First-principles data

LAK on r²SCAN geometries gives an O atom (bonded to 1 In and 2 Ga; 1.66 Å from the defect) at interstitial H (charge +1; as a hydroxyl; nearest metals Zn at 2.3 Å, Zn at 2.4 Å, Ga at 2.5 Å, Ga at 2.8 Å and In at 3.2 Å) in a-InGaZnO4 obtained at a quenching rate of 270 K ps⁻¹ (remark: such values missed their lab check; a learned potential made the glass) a quadrupole coupling C_Q of ¹⁷O of 4.86 MHz.
HSE06 on r²SCAN geometries predicts that an O atom (bonded to 3 In; 3.55 Å from the defect) at an O vacancy (charge 0; the missing O was bonded to 3 In and 1 Zn; nearest metals In at 1.7 Å, In at 1.9 Å, Zn at 2.2 Å, In at 2.7 Å and In at 3.5 Å) in a-InGaZnO (In:Ga:Zn = 5:1:3) (remark: such values missed their lab check; a learned potential made the glass) has a quadrupole coupling C_Q of ¹⁷O of 4.45 MHz.
HSE06 on r²SCAN geometries predicts that an O atom (bonded to 2 Ga and 1 Zn; 2.92 Å from the defect) at an O vacancy (charge 0; the missing O was bonded to 2 In and 1 Ga; nearest metals Ga at 1.6 Å, In at 1.8 Å, In at 1.9 Å, In at 3.1 Å and Ga at 3.3 Å) in a-InGaZnO (In:Ga:Zn = 4:2:3) (remark: such values missed their lab check; a learned potential made the glass) has a quadrupole coupling C_Q of ¹⁷O of 4.80 MHz.
HSE06 on r²SCAN geometries gives an O atom (bonded to 1 In, 1 Ga and 1 Zn at 1.89 to 2.07 Å) in a-InGaZnO (In:Ga:Zn = 3:1:2) (defect-free, melt-quenched sample 2) (remark: such values missed their lab check; a learned potential made the glass) a quadrupole coupling C_Q of ¹⁷O of 4.62 MHz.
LAK on r²SCAN geometries gives an O atom (bonded to 2 In and 2 Ga; 3.35 Å from the defect) at interstitial H (charge +1; as a hydroxyl; nearest metals In at 2.7 Å, In at 2.7 Å, In at 2.7 Å, Ga at 3.0 Å and In at 3.3 Å) in amorphous In-Ga oxide (In:Ga = 1:1) (remark: such values missed their lab check; a learned potential made the glass) a quadrupole coupling C_Q of ¹⁷O of -1.15 MHz.
r²SCAN predicts that an O atom (bonded to 4 In; 1.68 Å from the defect) at interstitial H (charge -1; as a hydroxyl; nearest metals In at 2.7 Å, In at 2.7 Å, In at 2.7 Å, In at 2.8 Å and In at 2.9 Å) in amorphous In-Ga oxide (In:Ga = 3:1) (remark: such values missed their lab check; a learned potential made the glass; it may ionize in a larger cell; metals trap two of the electrons, and in HSE06 such forms are almost never as stable as charge +1) has a quadrupole coupling C_Q of ¹⁷O of 2.75 MHz and a field-gradient asymmetry η of 0.63.
r²SCAN gives an O atom (bonded to 3 In and 1 Ga at 2.09 to 2.24 Å) in a-InGaZnO (In:Ga:Zn = 10:1:1) (defect-free, melt-quenched sample 4) (remark: such values missed their lab check; a learned potential made the glass; the sign means little, as η is near 1) a quadrupole coupling C_Q of ¹⁷O of 2.02 MHz and a field-gradient asymmetry η of 0.92.
LAK on r²SCAN geometries predicts that an O atom (bonded to 1 In, 1 Ga and 1 Zn; 2.39 Å from the defect) at an O vacancy (charge +2; the missing O was bonded to 2 In and 1 Ga; nearest metals Ga at 2.2 Å, In at 2.5 Å, In at 2.6 Å, Ga at 3.1 Å and In at 3.4 Å) in a-InGaZnO (In:Ga:Zn = 1:4:1) (remark: such values missed their lab check; a learned potential made the glass) has a quadrupole coupling C_Q of ¹⁷O of 4.96 MHz.
LAK on r²SCAN geometries predicts that an O atom (bonded to 1 In, 1 Ga and 2 Zn; 3.00 Å from the defect) at an O vacancy (charge 0; the missing O was bonded to 1 In, 1 Ga and 1 Zn; nearest metals Zn at 1.5 Å, Ga at 1.7 Å, In at 2.1 Å, Ga at 2.9 Å and Zn at 3.5 Å) in a-InGaZnO (In:Ga:Zn = 2:1:1) (remark: such values missed their lab check; a learned potential made the glass) has a quadrupole coupling C_Q of ¹⁷O of 2.36 MHz.
HSE06 on r²SCAN geometries gives an O atom (bonded to 3 Ga and 1 Zn; to 2 Ga and 1 Zn without the defect; 3.16 Å from the defect) at an O vacancy holding one H (charge +1; as H on metal; the missing O was bonded to 1 In and 2 Ga; nearest metals Ga at 1.8 Å, In at 2.1 Å, Ga at 2.8 Å, Ga at 3.2 Å and Ga at 3.2 Å) in a-InGaZnO (In:Ga:Zn = 1:3:2) (remark: such values missed their lab check; a learned potential made the glass; the sign means little, as η is near 1) a quadrupole coupling C_Q of ¹⁷O of -3.94 MHz.
r²SCAN gives an O atom (bonded to 4 In; 2.45 Å from the defect) at an O vacancy (charge +2; the missing O was bonded to 3 In and 1 Ga; nearest metals In at 2.2 Å, In at 2.3 Å, In at 2.4 Å, Ga at 2.4 Å and In at 3.1 Å) in a-InGaZnO (In:Ga:Zn = 4:1:1) (remark: such values missed their lab check; a learned potential made the glass) a quadrupole coupling C_Q of ¹⁷O of 3.77 MHz and a field-gradient asymmetry η of 0.32.
LAK on r²SCAN geometries predicts that an O atom (bonded to 1 In and 3 Zn; 3.12 Å from the defect) at an O vacancy holding one H (charge +1; as H on metal; the missing O was bonded to 1 In, 1 Ga and 2 Zn; nearest metals Zn at 2.0 Å, Zn at 2.0 Å, Ga at 2.2 Å, In at 2.9 Å and Zn at 3.1 Å) in a-InGaZnO (In:Ga:Zn = 2:1:2) (remark: such values missed their lab check; a learned potential made the glass; includes a lasting rearrangement of the glass) has a quadrupole coupling C_Q of ¹⁷O of -1.30 MHz.
HSE06 on r²SCAN geometries predicts that an O atom (bonded to 3 In; 2.62 Å from the defect) at an O vacancy (charge +2; the missing O was bonded to 4 In; nearest metals In at 2.2 Å, In at 2.3 Å, In at 2.3 Å, In at 2.7 Å and In at 3.6 Å) in non-crystalline In2O3 (remark: such values missed their lab check; a learned potential made the glass; includes a lasting rearrangement of the glass) has a quadrupole coupling C_Q of ¹⁷O of 2.15 MHz.
r²SCAN predicts that an O atom (bonded to 2 Ga and 1 Zn at 1.80 to 1.96 Å) in amorphous In-Ga-Zn oxide (In:Ga:Zn = 2:2:1) (defect-free, quenched sample 2) (remark: such values missed their lab check; a learned potential made the glass) has a quadrupole coupling C_Q of ¹⁷O of 5.63 MHz and a field-gradient asymmetry η of 0.22.
HSE06 on r²SCAN geometries predicts that an O atom (bonded to 2 Ga and 1 Zn at 1.85 to 1.90 Å) in a-InGaZnO (In:Ga:Zn = 1:3:6) (defect-free, melt-quenched sample 4) (remark: such values missed their lab check; a learned potential made the glass) has a quadrupole coupling C_Q of ¹⁷O of 4.72 MHz.
r²SCAN gives an O atom (bonded to 4 In; 3.52 Å from the defect) at interstitial H (charge -1; as H on metal; nearest metals In at 1.9 Å, In at 2.1 Å, In at 3.6 Å, In at 3.7 Å and In at 3.8 Å) in amorphous In-Zn mixed oxide with a molar In-to-Zn ratio of 2:1 (remark: such values missed their lab check; a learned potential made the glass; usually not the lowest form at this charge) a quadrupole coupling C_Q of ¹⁷O of 1.16 MHz and a field-gradient asymmetry η of 0.89.
HSE06 on r²SCAN geometries gives an O atom (bonded to 3 In and 1 Ga; 2.98 Å from the defect) at an O vacancy holding two H (charge 0; as two H on metals; the missing O was bonded to 4 In; nearest metals In at 2.1 Å, In at 2.2 Å, In at 2.6 Å, In at 2.6 Å and In at 3.5 Å) in amorphous In-Ga mixed oxide with a molar In-to-Ga ratio of 2:1 (remark: such values missed their lab check; a learned potential made the glass) a quadrupole coupling C_Q of ¹⁷O of 1.95 MHz.
r²SCAN gives an O atom (bonded to 3 In; 3.38 Å from the defect) at an O vacancy (charge 0; the missing O was bonded to 2 In and 1 Ga; nearest metals In at 2.2 Å, In at 2.3 Å, Ga at 2.9 Å, In at 3.0 Å and Zn at 3.4 Å) in a-InGaZnO (In:Ga:Zn = 2:3:1) (remark: such values missed their lab check; a learned potential made the glass; it may ionize in a larger cell; the sign means little, as η is near 1) a quadrupole coupling C_Q of ¹⁷O of -4.22 MHz and a field-gradient asymmetry η of 0.95.
r²SCAN predicts that an O atom (bonded to 1 In and 2 Ga; 3.72 Å from the defect) at an O vacancy holding one H (charge +1; as H on metal; the missing O was bonded to 1 In and 2 Ga; nearest metals Ga at 1.9 Å, In at 2.0 Å, Ga at 2.9 Å, In at 3.1 Å and Zn at 3.3 Å) in amorphous In-Ga-Zn oxide (In:Ga:Zn = 1:2:1) (remark: such values missed their lab check; a learned potential made the glass; includes a lasting rearrangement of the glass) has a quadrupole coupling C_Q of ¹⁷O of 6.09 MHz and a field-gradient asymmetry η of 0.26.
HSE06 on r²SCAN geometries predicts that an O atom (bonded to 1 In, 1 Ga and 2 Zn; 2.93 Å from the defect) at an O vacancy holding two H (charge 0; as two H on metals; the missing O was bonded to 1 In, 1 Ga and 2 Zn; nearest metals Ga at 1.9 Å, Zn at 2.1 Å, Zn at 2.1 Å, In at 2.4 Å and Zn at 3.3 Å) in a-InGaZnO (In:Ga:Zn = 2:1:3) (remark: such values missed their lab check; a learned potential made the glass) has a quadrupole coupling C_Q of ¹⁷O of 2.13 MHz.
HSE06 on r²SCAN geometries predicts that an O atom (neighbours Zn at 1.94 Å (which has 3 O), Zn at 1.96 Å (4 O), Zn at 2.11 Å (4 O), Zn at 2.26 Å (4 O); 2.72 Å from the defect) at an O vacancy (charge 0; the missing O was bonded to 1 In, 1 Ga and 2 Zn; nearest metals Ga at 1.7 Å, Zn at 1.7 Å, In at 1.8 Å, Zn at 2.3 Å and In at 3.4 Å) in a-InGaZnO (In:Ga:Zn = 1:1:2) (remark: such values missed their lab check; a learned potential made the glass) has a quadrupole coupling C_Q of ¹⁷O of 1.92 MHz and a field-gradient asymmetry η of 0.76.
LAK on r²SCAN geometries predicts that an O atom (bonded to 2 In, 1 Ga and 1 Zn; 2.79 Å from the defect) at an O vacancy holding one H (charge -1; as H on metal; the missing O was bonded to 2 In and 1 Zn; nearest metals In at 1.6 Å, In at 2.1 Å, In at 2.2 Å, Zn at 2.6 Å and Zn at 3.1 Å) in a-InGaZnO (In:Ga:Zn = 3:1:1) (remark: such values missed their lab check; a learned potential made the glass; it may ionize in a larger cell; metals trap two of the electrons, and in HSE06 such forms are almost never as stable as charge +1) has a quadrupole coupling C_Q of ¹⁷O of -2.06 MHz.
r²SCAN gives an O atom (bonded to 1 In and 3 Zn; 3.38 Å from the defect) at an O vacancy (charge 0; the missing O was bonded to 2 In, 1 Ga and 1 Zn; nearest metals Ga at 1.6 Å, In at 1.8 Å, Zn at 2.3 Å, In at 2.7 Å and In at 3.5 Å) in amorphous In-Ga-Zn oxide (In:Ga:Zn = 5:1:6) (remark: such values missed their lab check; a learned potential made the glass; the sign means little, as η is near 1) a quadrupole coupling C_Q of ¹⁷O of 1.13 MHz and a field-gradient asymmetry η of 0.96.
r²SCAN gives an O atom (bonded to 2 In and 1 Ga at 1.85 to 2.17 Å) in a-InGaZnO (In:Ga:Zn = 3:2:1) (defect-free, melt-quenched sample 2) (remark: such values missed their lab check; a learned potential made the glass) a quadrupole coupling C_Q of ¹⁷O of 5.12 MHz and a field-gradient asymmetry η of 0.53.